Simulation summary

Crystal, Symmetry, Case, Method, Result
monoclinic Ga₂Sr₃As₄, "C2/m, No. 12", "Zn substitutional on Ga (ZnGa), 1 in 6", r²SCAN, a-axis length 14.20 Å; b 4.158 Å; c-axis lattice parameter 9.803 Å; avg. dopant–NN distance (4 neighbors) 2.599 Å; relative change in mean atomic volume -3.607 %
orthorhombic AlInZnZr, "Pmmm, No. 47", "Co substitutional on Zn (CoZn), 1 in 8", r²SCAN, a-axis length 4.135 Å; b 4.165 Å; c-axis lattice parameter 4.241 Å; avg. dopant–NN distance (12 neighbors) 2.918 Å; relative change in mean atomic volume -0.418 %
orthorhombic ordered Mg₀.₇₅Hg₀.₂₅S, "Pmn2₁, No. 31", "Ga substitutional on Mg (GaMg) (site 2 of 2), 1 in 12", r²SCAN, a-axis length 8.106 Å; b 7.053 Å; c-axis lattice parameter 6.597 Å; avg. dopant–NN distance (4 neighbors) 2.318 Å; relative change in mean atomic volume 0.492 %
rhombohedral Sb₂Se₂Te, "R3m, No. 160", "As substitutional on Se (AsSe) (6-fold site), 1 in 14", r2SCAN+D3(BJ), a-axis length 4.098 Å; c-axis lattice parameter 29.50 Å; avg. dopant–NN distance (6 neighbors) 2.907 Å; relative change in mean atomic volume -0.884 %
cubic AlCoTaLi, "F4̄3m, No. 216", -, r²SCAN, a-axis length 5.901 Å; density 8.849 g/cm³; mean nearest-neighbour (NN) spacing 2.555 Å; shortest interatomic contact 2.555 Å
cubic SnNiRh₂, "Fm3̄m, No. 225", "Pd substitutional on Rh (PdRh), 1 in 16", PBEsol, a-axis length 6.112 Å; avg. dopant–NN distance (8 neighbors) 2.654 Å; relative change in mean atomic volume 0.223 %
monoclinic AgNCO, "P2₁/m, No. 11", "As substitutional on N (AsN), 1 in 8", r2SCAN+D3(BJ), a-axis length 3.476 Å; b 6.181 Å; c-axis lattice parameter 5.655 Å; avg. dopant–NN distance 1.797 Å; relative change in mean atomic volume 6.672 %
trigonal lutetium oxysulfide, "P3̄m1, No. 164", "Cl substitutional on O (ClO), 1 in 12", r²SCAN, a-axis length 3.757 Å; c-axis lattice parameter 6.502 Å; avg. dopant–NN distance (4 neighbors) 2.527 Å; relative change in mean atomic volume 3.489 %
Bi3SeS3, P21/m, -, PBEsol, a-axis length 9.033 Å; b 3.833 Å; c-axis lattice parameter 11.34 Å
orthorhombic Al₉Ru₂Y₃, "Immm, No. 71", "Ga substitutional on Al (GaAl) (8-fold site), 1 in 18", r²SCAN, a-axis length 4.310 Å; b 9.539 Å; c-axis lattice parameter 12.41 Å; avg. dopant–NN distance (8 neighbors) 2.652 Å; relative change in mean atomic volume -0.099 %
orthorhombic AgLaCaSi₃, "Fmmm, No. 69", "As substitutional on Si (AsSi) (site 1 of 2), 1 in 12", r²SCAN, a-axis length 8.352 Å; b 8.763 Å; c-axis lattice parameter 14.53 Å; avg. dopant–NN distance (3 neighbors) 2.480 Å; relative change in mean atomic volume 0.328 %
orthorhombic Sn₂InAu₄, "Pbam, No. 55", "Mg substitutional on In (MgIn), 1 in 4", r²SCAN, a-axis length 7.621 Å; b 10.21 Å; c-axis lattice parameter 4.080 Å; avg. dopant–NN distance (6 neighbors) 2.827 Å; relative change in mean atomic volume -0.485 %
InAlSe2, I4/mcm, -, r²SCAN, a-axis length 8.257 Å; c-axis lattice parameter 6.041 Å
monoclinic TcKCl₃, "Cc, No. 9", "S substitutional on Cl (SCl) (site 1 of 6), 1 in 24", r²SCAN, a-axis length 8.439 Å; b 14.04 Å; c-axis lattice parameter 8.707 Å; avg. dopant–NN distance (2 neighbors) 2.312 Å; relative change in mean atomic volume -0.346 %
orthorhombic GaCuPdO₄, "Imma, No. 74", -, r²SCAN, a-axis length 5.897 Å; b 6.055 Å; c-axis lattice parameter 8.454 Å
monoclinic Ga₃InB₂As₆, "Pm, No. 6", "Ge substitutional on As (GeAs) (site 3 of 6), 1 in 12", r²SCAN, a-axis length 6.672 Å; b 3.830 Å; c-axis lattice parameter 9.659 Å; avg. dopant–NN distance (4 neighbors) 2.388 Å; relative change in mean atomic volume -0.329 %
hexagonal ZnCaGe, "P6̄m2, No. 187", -, r²SCAN, a-axis length 4.234 Å; c-axis lattice parameter 12.69 Å
orthorhombic TaRb₃Se₂Po₂, "Fmm2, No. 42", -, HSE06, a-axis length 11.58 Å; b 13.06 Å; c-axis lattice parameter 9.033 Å; density 4.926 g/cm³; mean nearest-neighbour (NN) spacing 2.877 Å; shortest interatomic contact 2.370 Å
HfNb3O6, R-3, -, HSE06, a-axis length 8.136 Å; c-axis lattice parameter 14.51 Å
YAlO2S, P4mm, -, r²SCAN, a-axis length 3.650 Å; c-axis lattice parameter 5.477 Å
tetragonal AlZn₂AgO₄, "I4̄2m, No. 121", "Cl substitutional on O (ClO), 1 in 20", r²SCAN, a-axis length 4.851 Å; c-axis lattice parameter 8.533 Å; avg. dopant–NN distance (3 neighbors) 2.417 Å; relative change in mean atomic volume 3.614 %
CsCl-type MnNi, -, "Co substitutional on Ni (CoNi), 1 in 16", PBEsol, a-axis length 2.868 Å; avg. dopant–NN distance (8 neighbors) 2.476 Å; relative change in mean atomic volume -0.158 %
tetragonal CuNpPO, "P4/nmm, No. 129", "Y substitutional on Np (YNp), 1 in 8", PBEsol, a-axis length 3.724 Å; c-axis lattice parameter 8.044 Å; avg. dopant–NN distance (4 neighbors) 2.295 Å; relative change in mean atomic volume 0.123 %
NbMoNi2Al4, P-4m2, -, r²SCAN, a-axis length 3.689 Å; c-axis lattice parameter 8.307 Å